{"compound": "Li2O4TiZn", "space_group": "No. 129", "method": "r²SCAN", "calculated band gap Eg [eV]": 1.6}
{"compound": "CuLiS", "space_group": "No. 62", "method": "r²SCANh", "calculated band gap Eg [eV]": 2.1, "measured": "CuLiS (phase not stated): optical gap 2.5 eV (assuming forbidden direct transition, sputtered film, optical transmission and reflection)"}